DFT results

Ni2SiAs (Pmn2_1) by DFT (r2SCAN) (remark: doubtful: it relaxed to a cell whose proportions differ from the given one's by over 8%) => density of states at the Fermi level 0.406 states/eV per atom
HfCl3 (hafnium(III) chloride) (P-31m) by TPSS => density of states at the Fermi level 0.727 states/eV per atom
VSiC2 (P63mc) by DFT-PBEsol => density of states at the Fermi level 0.526 states/eV per atom
IrPd3 (P-6m2) by DFT-PBE => density of states at the Fermi level 1.770 states/eV per atom
TaN (tantalum(III) nitride) (P6_3mc) by DFT-PBEsol => density of states at the Fermi level 0.230 states/eV per atom, mean Fermi velocity 3.042 10⁵ m/s, energy relative to the P-62m structure 463.7 meV/atom
WNbS2Te2 (P3m1), -3% uniaxial strain along [11-20] by rev-vdW-DF2 => density of states at the Fermi level 0.896 states/eV per atom, energy relative to the unstrained cell 8.872 meV/atom, uniaxial stress, positive in tension -3.996 GPa
NaScBi2As2 (Pmm2) by AM05 (remark: doubtful) => density of states at the Fermi level 0.410 states/eV per atom
CSi3 (P-4m2), 9 GPa by DFT-PBE => density of states at the Fermi level 0.151 states/eV per atom, mean Fermi velocity 3.672 10⁵ m/s
MoZrC2 (P63mc), at 6 GPa by revPBE (remark: doubtful) => density of states at the Fermi level 0.563 states/eV per atom
Ti2Fe4SnC (P4/mmm) by DFT-PBE => density of states at the Fermi level 0.224 states/eV per atom
Ag2CuSn (P2_1/m), (100)-plane biaxial strain: +4.5% by revPBE+SOC => density of states at the Fermi level 0.260 states/eV per atom
BaCaTiNbO6 (P4mm), 15 GPa by DFT-PBE => density of states at the Fermi level 0.193 states/eV per atom
ordered NiGe0.5Si0.5 (Pmc2_1) by optB86b-vdW => density of states at the Fermi level 0.282 states/eV per atom
La2RuAlO6 (P4/mmm) by RPBE => density of states at the Fermi level 0.376 states/eV per atom
TaGaB4 (Pmmm) by r2SCAN+SOC => density of states at the Fermi level 0.199 states/eV per atom
ordered W0.5Mo0.5 (Cmmm), (100)-plane biaxial strain: -1% by DFT-PBEsol => density of states at the Fermi level 0.530 states/eV per atom, mean Fermi velocity 8.194 10⁵ m/s, energy relative to the unstrained cell 5.794 meV/atom, mean in-plane stress, positive in tension -5.900 GPa
Bi2SbS3 (P-3m1), 1 GPa by DFT-PBE (remark: doubtful) => density of states at the Fermi level 0.507 states/eV per atom
Ag4CuNiSn2 (P-4m2) by DFT-PBEsol => density of states at the Fermi level 0.368 states/eV per atom
MnTe (manganese monotelluride) (Fm-3m), (111)-plane biaxial strain: +1% by DFT (r2SCAN) (remark: not the ground state) => density of states at the Fermi level 0.362 states/eV per atom, mean Fermi velocity 6.351 10⁵ m/s, spin polarisation near the Fermi level 15.91 %, largest spin moment on one atom 4.399 μB [experiment: unstrained MnTe (NiAs type, P63/mmc): ordered moment = 5 μB (for Mn)]
TiVSi2 (Cmmm), 8 GPa by RPBE => density of states at the Fermi level 0.647 states/eV per atom
VTaWC3 (P3m1) by LDA (VWN) => density of states at the Fermi level 0.477 states/eV per atom
HfSnS2Se2 (P2/m), (100)-plane biaxial strain: -0.5% by PBE+D3(BJ) => density of states at the Fermi level 0.147 states/eV per atom, energy relative to the unstrained cell 0.463 meV/atom, mean in-plane stress, positive in tension -0.625 GPa
Cs2AuSbCl6 (P4/mmm) by DFT-PBE (remark: doubtful: the k-mesh, or the interpolation on it, may be too coarse) => density of states at the Fermi level 0.180 states/eV per atom
CuGeAlAs2 (Pmmm) by DFT (LDA) (remark: doubtful) => density of states at the Fermi level 0.423 states/eV per atom